First-principles data

At the AM05 level, monoclinic Na2CdSiSe2S2 in C2, monoclinic shows a ΔHf of -0.86 eV/atom.
According to r2SCAN+rVV10, a two-dimensional crystal of monoclinic ZrSnPtS6 in Cm, monoclinic (number of layers: 1) has a ΔHf of -0.90 eV/atom.
At the PET-MAD-S 1.6 (machine-learned potential) level, tetragonal CaMg2Cu2 in I4/mmm, tetragonal shows a ΔHf of -0.07 eV/atom.
At the DFT (PBEsol) level, rhombohedral V6Fe7 in R-3m, rhombohedral (remark: doubtful) shows a ΔHf of -0.16 eV/atom.
According to DFT (r2SCAN), trigonal Ca3Mg6SbP2As3 in P31m, trigonal has a ΔHf of -1.08 eV/atom.
According to PET-OMAD-S (machine-learned potential), hexagonal Y6AlSb2 in P-62m, hexagonal has a ΔHf of -0.68 eV/atom.
According to optB86b-vdW, monoclinic Pb2Sn2SeTe3 in C2/m, monoclinic (remark: doubtful: it includes the strain energy of another functional's geometry) has a ΔHf of -0.39 eV/atom.
According to DFT (PBEsol), tetragonal TaRh2 in I41/amd, tetragonal has a ΔHf of -0.60 eV/atom.
At the DFT (r2SCAN) level, Sc2TiB6 in P6/mmm shows a ΔHf of -0.97 eV/atom.
At the hybrid DFT (HSE06) level, Ni2CuAl4 in C2/m shows a ΔHf of -0.47 eV/atom.
According to hybrid DFT (HSE06), tetragonal Zr4PtGa in I422, tetragonal (remark: doubtful: it includes the strain energy of another functional's geometry) has a ΔHf of -0.65 eV/atom.
According to SevenNet-0 (machine-learned potential), rhombohedral Pt2NiSi4 in R-3m, rhombohedral has a ΔHf of -0.53 eV/atom.